DFT results

| Formula | Space group | Method | Result |
|---|---|---|---|
| orthorhombic AlInMnO4 | #74 | PBE+U | cell parameter a 6.007 Å; cell parameter along the b axis 6.315 Å; length of lattice vector c 8.800 Å |
| monoclinic RhMnNd2O6 | #14 | PBE+U | cell parameter a 5.518 Å; cell parameter along the b axis 5.876 Å; length of lattice vector c 9.307 Å; conventional-cell β 124.9 deg |